Simulation summary

1. Au<sub>4</sub>Ag<sub>3</sub> (Immm): MS-PBEl (remark: doubtful: it includes the strain energy of another functional's geometry) formation energy -0.06 eV atom⁻¹